Simulation summary

- neptunium(III) iodide in Cmcm, No. 63: r²SCAN+rVV10 B/G ratio 1.67, speed of longitudinal sound waves 2.35 km s⁻¹, transverse sound velocity 1.36 km s⁻¹, mean sound velocity v_m 1.51 km s⁻¹, T_Debye 134 K, minimum phonon thermal conductivity 0.25 W/m·K
- Ba₄BiAs₂ in I4̄2d, No. 122: r²SCAN+rVV10 (remark: metallic, and in good metals electrons carry most of the heat) B/G ratio 2.36, speed of longitudinal sound waves 2.92 km s⁻¹, transverse sound velocity 1.52 km s⁻¹, mean sound velocity v_m 1.70 km s⁻¹, T_Debye 151 K, minimum phonon thermal conductivity 0.30 W/m·K
- La₆YS₈ in Fm3̄m, No. 225: r²SCAN+rVV10 (remark: metallic, and in good metals electrons carry most of the heat) B/G ratio 1.86, speed of longitudinal sound waves 5.13 km s⁻¹, transverse sound velocity 2.87 km s⁻¹, mean sound velocity v_m 3.20 km s⁻¹, T_Debye 320 K, minimum phonon thermal conductivity 0.68 W/m·K
- Ca₂ZnGe₂ in C2/m, No. 12: r2SCAN meta-GGA (remark: metallic, and in good metals electrons carry most of the heat) B/G ratio 1.37, speed of longitudinal sound waves 5.03 km s⁻¹, transverse sound velocity 3.06 km s⁻¹, mean sound velocity v_m 3.38 km s⁻¹, T_Debye 359 K, minimum phonon thermal conductivity 0.79 W/m·K